scission of chemisorbed Ti(CH3) into adsorbed Ti and adsorbed CH3 on Si/Ti-terminated Ti5Si3(0001); r2SCAN+rVV10//rev-vdW-DF2 (remark: the same calculation in rev-vdW-DF2 missed its lab check; run without spin, with rev-vdW-DF2's change with spin added; the program warned about an electronic state); activation energy (Ea) relative to the adsorbed reactant state: 0.76 eV
a-InZnO (In:Zn = 2:1), In atom (bonded to 6 O; 2.64 Å from the defect) at interstitial H (charge +1; as a hydroxyl; nearest metals In at 2.6 Å, In at 2.6 Å, In at 2.7 Å, Zn at 2.8 Å and Zn at 2.9 Å); LAK on r2SCAN geometries (remark: such values missed their lab check, which had only other elements; a learned potential made the glass; the sign means little, as η is near 1); C_Q (e²qQ/h) of ¹¹⁵In: -112 MHz
the aqueous cleavage of the Si-H bond of SiH-H on an edge of a ten-atom cage cut from silicon and capped with H, as on a (100) face (a cluster model of silicon) by water (helped by H3PO4), 3 further explicit waters, etchant at 1 mol/L, direct path with no adduct; ωB97M-V/SMD//B3LYP-D4 (remark: this method missed its lab check); Gibbs free energy of association of the separated reactants into the reactant complex at 25 °C: 25.0 kJ/mol; ΔG(separated reactants → TS) at 25 °C for Si–H rupture accompanied by Si–O formation and 4 H transfers: 141.2 kJ/mol; Gibbs energy ΔG of the post-reactive complex relative to the reactants at infinite separation (25 °C): -17.1 kJ/mol
amorphous phase of In-Ga-Zn-O with 2:1:2 cation stoichiometry, Zn atom (neighbours O at 1.90, 1.96, 2.03 and 2.08 Å; nearest metal Zn at 2.68 Å; 3.79 Å from the defect) at interstitial H (charge +1; as a hydroxyl; nearest metals Zn at 2.4 Å, Zn at 2.5 Å, Zn at 2.5 Å, In at 2.6 Å and In at 3.0 Å); LAK on r2SCAN geometries (remark: such values missed their lab check; a learned potential made the glass; includes a lasting rearrangement of the glass); QCC C_Q for Zn-67: 17.9 MHz; EFG asymmetry parameter η: 0.83
Si2N2O (Cmc2_1), carbon–vacancy defect pair (C_N–V_O), charge-state-specific ground-state geometry; DFT-r2SCAN (remark: not checked against measurements); relaxation volume ΔV_rel of the +1 charge state, Fermi energy at the valence band edge: 9.4 Å^3; relaxation volume (charge state +1, electron reservoir at the CBM): 20.1 Å^3; ∂E^f/∂ε_biax, (001) plane, tensile ε > 0, q = +1, EF = VBM: -84 meV/%; strain coefficient of the formation energy for uniaxial stress along [100], tension positive, charge state q = +1, EF = VBM: 58 meV/%
α-cristobalite SiO2(101) with a single-silanol density of 4.9 nm⁻², reaction O-Sn(NMe2)3* + H2O2 → O-Sn(NMe2)2(OOH)* + HNMe2 (co-reactant's ligand exchange; following O-H* + Sn(NMe2)4 → O-Sn(NMe2)3* + HNMe2; the grafted Sn is bonded to one O of the surface), 1.63 nm² supercell; HSE06-D3(BJ)//r2SCAN+rVV10; theoretical thin-slab band gap including surface states before the reaction: 4.55 eV; energy of the slab's highest occupied state with respect to vacuum prior to reaction: -5.78 eV; position of the initial slab's lowest empty electronic state relative to E_vac: -1.24 eV; theoretical transition-state bandgap of the thin slab with surface states included: 4.62 eV; theoretical E_LUMO − E_HOMO of the thin slab after the step (surface states counted, any volatile product removed): 4.52 eV; highest occupied orbital energy E_HOMO of the reacted slab (vacuum level at zero, any gaseous product desorbed): -6.64 eV
V2N (P-31m), gold interstitial (Au_i); PBEsol on r2SCAN geometries (remark: not checked against measurements); dissolution energy of Au, referenced to bulk Au: 6.24 eV
clean (111) surface of copper, C atom (bonded to 2 H, N and C; one of 4 alike) of intact adsorbed SiH2(NEt2)2, coverage 0.67 × 10¹⁴ cm⁻²; RPBE ΔSCF on r2SCAN+rVV10 geometries (remark: not checked against measurements); core-level C 1s binding-energy shift (relative to C bonded to 2 H, N and C in gaseous SiH2(NEt2)2, after adding the adsorbate-free surface's work function): -0.55 eV